Calculated properties

- MgPSeS<sub>2</sub> (C2/m), V<sub>P</sub> defect: HSE06 (+1/-1) thermodynamic transition level above the valence band edge 1.95 eV, (+1/-1) thermodynamic transition level below the conduction band edge 1.50 eV